Simulation summary

## α-PbO2-type stannic oxide, point defect S_O
DD-RSH-CAM results
remark: further charges may be stable
ε(4+/2+) − E_v: 2.39 eV
E_c − ε(4+/2+): 1.92 eV
ε(2+/0) − E_v: 2.84 eV
E_c − ε(2+/0): 1.47 eV

## scandium sesquisulfide (Sc2S3) (C2/m), point defect F_S, lattice site 4i, frac. coords [0.26, 0, 0.76]
HSE06 results
ε(+/0) − E_v: 1.90 eV
E_c − ε(+/0): 0.01 eV